First-principles data

## W(110) (clean surface), (cyclopentadienyl)tris(dimethylamido)hafnium adsorbed on a full inhibitor layer of aniline (bound by aniline → C6H6N* + ½ H2; 2.7 per nm²), 1.48 nm² supercell
rev-vdW-DF2//r2SCAN+rVV10 results
remark: not checked against measurements
molecular adsorption energy, E(surface + molecule) − E(surface) − E(molecule): -0.82 eV